First-principles data

Y₂TiNbSi₂ (space group P-4m2) / r2SCAN / cell length a: 4.003 angstrom / c-axis length: 7.747 angstrom
CaLa₂CoBi (space group P4/mmm), neutral interstitial bismuth (Biᵢ), 30-atom host supercell, chemical potentials taken from the elemental phases / rMS-RPBEl (remark: doubtful: it includes the strain energy of another functional's geometry) / formation enthalpy: 1.56 eV
Zr₂Fe₃Si (space group P6₃/mmc), hafnium dopant on a zirconium site (Hf_Zr), 25% Hf doping / LDA / DOS within ~0.4 eV of EF: 0.784 states/eV per atom / degree of spin polarisation around EF: -17.87 % / net spin magnetisation per cell: 7.364 μB / largest local spin magnetic moment μ_spin: 1.414 μB
Ta5NbW6 (space group Immm), (001) surface, 6.8 Å film / HSE06 (remark: doubtful: it includes the strain energy of another functional's geometry) / surface formation energy: 3.31 J/m2